Calculated properties

We ran r²SCAN+rVV10 on hydroxylated α-Al2O3(1-102), with 4.1 terminal OH and 4.1 bridging OH per nm², after adsorbing 1.6 HF per nm² (1.22 nm² cell) (remark: from a provisional projection; the starting surface has a lower form) and found that its H-O ICOHP (avg.), added H attached to 1 O is -8.63 eV and its ICOBI_avg (H–O) for added H with 1 H–O bonds is 0.67.
When the (010) surface of α-MoO₃ with 5.4 HF per nm² adsorbed on the clean surface (1.29 nm² cell) is calculated with r²SCAN+rVV10 (remark: a rebuilt layer, which a real surface needn't reach; from a provisional projection; the slab may be too thin), the H-O ICOHP (avg.), added H attached to 1 O is -9.18 eV and the ICOBI_avg (H–O) for added H with 1 H–O bonds is 0.73.
When TiO₂-terminated tetragonal SrTiO₃(001), initially clean, with 9.9 HCl nm⁻² adsorbed (1.21 nm² cell) is calculated with r²SCAN+rVV10 (remark: a rebuilt layer, which a real surface needn't reach; from a provisional projection), the H-O ICOHP (avg.), added H attached to 1 O is -9.36 eV and the ICOBI_avg (H–O) for added H with 1 H–O bonds is 0.77.